First-principles data

[B3LYP-D4/C-PCM] transition state in the aqueous cleavage of the Ge-H bond of GeH3-H by HF2⁻, 3 further explicit waters, etchant at 1 mol/L, direct path with no adduct; at this point: Ge-F forms, Ge-H breaks and H transfer: Ge-H distance (bond to the leaving group) = 1.887 Å, magnitude of the imaginary frequency = 577 cm-1, Ge-F distance (forming bond) = 1.967 Å, angle between the forming bond and the bond to the leaving group = 177 degrees
[ωB97X-D3(BJ)] first-order saddle point on the gas-phase ligand-exchange pathway from GeH4 + AlCl3 to GeH3Cl + AlHCl2, S = 0 pathway: Ge-H distance (breaking bond) = 1.88 Å, Ge-H Mayer bond order (breaking bond) = 0.37, Al-Cl distance (breaking bond) = 2.21 Å, Al-Cl Mayer bond order (breaking bond) = 0.79, Ge-Cl distance (forming bond) = 2.50 Å, Ge-Cl Mayer bond order (forming bond) = 0.46
[ωB97X-D3(BJ)] gaseous GeH2(vinyl), name: dihydrido(vinyl)germanium: Ge-H distance (center to ligand) = 1.539 Å, Ge-C distance (center to ligand) = 1.925 Å, smallest C-Ge-H angle = 110 degrees, largest C-Ge-H angle = 112 degrees, H-Ge-H angle = 112 degrees
[ωB97X-D3(BJ)] gaseous GeH3(iBu)⁺, doublet, cation of: isobutylgermane: Ge-H distance (center to ligand) = 1.523 Å, Ge-C distance (center to ligand) = 2.205 Å, smallest C-Ge-H angle = 99 degrees, largest C-Ge-H angle = 101 degrees, H-Ge-H angle = 117 degrees